formula & space group & system & method & magnetic moment [μB per atom] \\
\hline
Fe2OS & #187 & at p = 10 GPa & AM05 & 0.7 \\
Mo2ReS8W & #156 & (0001)-plane biaxial strain: +2%, cell clamped out of plane & PBE+D3(BJ) & 0.0 \\